{"formula": "Cu5AgAl2", "sg": "P4/mmm", "xc": "LDA", "remark": "doubtful: it includes the strain energy of another functional's geometry", "energy of formation [eV/atom]": -0.14}
{"formula": "Pb3SnMg2As4", "sg": "Pm", "xc": "HSE06", "energy of formation [eV/atom]": -0.24}